Simulation summary

[PBE+D3(BJ)] 1T-SnSSe: VRH shear modulus G = 21.67 GPa, Young's modulus (Voigt–Reuss–Hill average) = 54.05 GPa, C12 = 30.95 GPa, C13 = 15.91 GPa, C33 = 31.72 GPa
[DFT (PBEsol)] vacancy-ordered double perovskite potassium hexabromostannate (No. 225), +1.6% biaxial strain in the (001) plane, other dimensions held: effective mass of electrons = 0.31 m_0
[optB88-vdW] monoclinic TaPtSe4 (No. 10), at 1 GPa: atomic volume = 22.9 Å³/atom
[r2SCAN meta-GGA] orthorhombic Pt3CdO6 (No. 65): calculated density = 11.13 g cm⁻³, average nearest-neighbor distance ⟨dNN⟩ = 2.036 angstrom, unit-cell parameter a = 7.243 angstrom, b-axis lattice constant = 10.22 angstrom, length of lattice vector c = 3.197 angstrom, average distance from the Cd site to its 8 nearest neighbors = 2.406 angstrom